First-principles data

We ran r2SCAN meta-GGA on ordered Ta0.5Nb0.5Mo (space group P4/mmm) and found that its ħω_p (intraband, unscreened) is 7.96 eV, its energy of the lowest-lying plasmon is 11.23 eV, its −ε1/ε2 at 633 nm is 0.20, its opaque-surface solar absorptance α_sol is 33 %, its visible light transmission (VLT) through a 10 nm film is 23 % and its bandwidth of hyperbolic dispersion is 0.00 eV.
We ran r2SCAN meta-GGA on NiCo5 (space group P-62m) and found that its ħω_p (intraband, unscreened) is 6.67 eV, its lowest principal unscreened plasma frequency is 6.61 eV, its −ε1/ε2 at 633 nm is 0.22, its opaque-surface solar absorptance α_sol is 31 %, its visible light transmission (VLT) through a 10 nm film is 11 % and its bandwidth of hyperbolic dispersion is 0.00 eV.
We ran r2SCAN meta-GGA on Zr6P2O (space group C2/m) and found that its ħω_p (intraband, unscreened) is 2.82 eV, its lowest principal unscreened plasma frequency is 1.96 eV, its energy of the lowest-lying plasmon is 17.79 eV, its opaque-surface solar absorptance α_sol is 44 %, its visible light transmission (VLT) through a 10 nm film is 22 % and its bandwidth of hyperbolic dispersion is 0.00 eV.
When Cu9Ni2La3 (space group Immm) is calculated with r2SCAN meta-GGA, the ħω_p (intraband, unscreened) is 3.53 eV, the lowest principal unscreened plasma frequency is 2.64 eV, the energy of the lowest-lying plasmon is 12.08 eV, the −ε1/ε2 at 633 nm is 0.33, the opaque-surface solar absorptance α_sol is 38 % and the visible light transmission (VLT) through a 10 nm film is 28 %.